With HISS, we obtain for C on O's site with added H near the interface of amorphous SiO2 on amorphous InGaZnO4 (model 2) (6.6 Å into the a-InGaZnO4 from interface 1) (remark: one site in one model; includes a wider rearrangement of the stack; an unsure charge correction; the passivant doesn't stay bonded at the defect; its depth differs with its charge; not checked against measurements) an energy released on binding a free H atom, with the Fermi level at the valence-band maximum of amorphous InGaZnO4 of 5.98 eV and a dissociation energy for release of a free H atom, EF at midgap of a-InGaZnO4 of 4.21 eV. Calculations on B on Si's site with added H near the interface of HfO2 on Si(001) (0.0 Å into the amorphous HfO2 from interface 1, the upper (001) face of Si against HfO2) with HISS (remark: one site in one model; the passivant doesn't stay bonded at the defect; not checked against measurements) yield a dissociation energy for release of a free H atom, defect charge q = 0 in both initial and final states of 3.24 eV, a dissociation energy for release of a free H atom, defect charge q = -1 in both initial and final states of 1.43 eV and a binding energy Eb with respect to a free H atom (EF at the Si CBM, Eb > 0 if bound) of 2.52 eV.